Simulation summary

Q: What does r²SCAN give for a Si-on-Hf antisite next to substitutional Y on the Hf site in zircon-type hafnium(IV) silicate (charge -2, C1 symmetry)?
A: The mean distance from Si to 3 O neighbours (for the defect's Si) is 1.730 Å and the net spin moment is 1 μB.